MgCdZn2Te4 (space group R3m), carriers: both | HSE06 | minimum vertical separation between the two highest valence bands near the VBM (HSE06) 0.14 eV | heavier of the HSE06 electron and hole DOS masses 0.61 m₀